At the HSE06 ΔSCF on r²SCAN+rVV10 geometries level, a surface Zr atom (bonded to 6 O, and to Cl of the adsorbate; 1.6 Å below the adsorbate-free surface's top heavy atom; one of 2 alike) beside reacted SiHCl3 (split into Cl2HSi (on O and Zr) and Cl (on Zr)) on OH-terminated m-ZrO2(-111) (4.5 bridging OH nm⁻²) (adsorption density 0.75 nm⁻²) (remark: its lab check passed, but had no case like this; other products may be lower; less sure for a transition metal in a compound) shows a core-level Zr 3d5/2 binding-energy shift (relative to the substrate's own line) of 0.17 eV.
At the r²SCAN ΔSCF on r²SCAN+rVV10 geometries level, a Zr atom (bonded to 4 Cl, and to O of the surface) of intact adsorbed ZrCl4 on dried amorphous SiO2, with strained, exposed Si and 1.4 free OH per nm² (coverage 0.69 per nm²) (remark: not checked against measurements; one small patch, and a learned potential made the glass; the surface is metastable, as it has a lower form; at best metastable, as a reacted form is lower; less sure for a transition metal in a compound) shows a core-level Zr 3d5/2 binding-energy shift (relative to Zr bonded to 4 Cl in gaseous ZrCl4) of -1.05 eV, an initial-state part of the Zr 3d5/2 shift (relative to Zr bonded to 4 Cl in gaseous ZrCl4) of -0.33 eV and a final-state (screening) part of the Zr 3d5/2 shift (relative to Zr bonded to 4 Cl in gaseous ZrCl4) of -0.72 eV.